Relaxed structures from a DFT study of the aqueous cleavage of the Zr-O bond of Zr(OH)2F-OZr(OH)3 (a cluster model of ZrO2) by water; 3 further explicit waters, hydrolysis

They can include metastable forms and fragments. Learned potentials proposed many of the starting structures.

The products' complex (1 F, 13 H, 10 O and 2 Zr atoms, singlet), relaxed in B3LYP-D4 in a continuum of water:
26
pbc="F F F"
O -3.646 -1.397 -0.938
Zr 2.507 0.075 0.308
O 4.082 -0.172 -0.922
O 3.553 0.304 1.942
O 1.281 -0.139 -1.59
Zr -2.537 0.053 -0.095
O -3.685 1.608 -0.602
O -1.103 -1.672 0.341
F -3.289 -0.117 1.776
O 1.417 1.808 0.385
O 1.437 -1.573 0.876
O -1.008 1.174 1.152
O -1.173 0.495 -1.621
H -0.981 1.053 2.113
H 3.981 -0.21 -1.885
H 4.005 0.421 2.784
H -3.621 2.301 -1.272
H -1.244 -2.508 -0.129
H 0.277 0.11 -1.611
H 1.728 2.537 0.942
H 1.636 -1.992 1.726
H -0.115 -1.619 0.557
H 1.384 -0.95 -2.111
H -0.082 1.439 0.852
H -3.539 -2.355 -0.868
H -1.265 1.326 -2.109
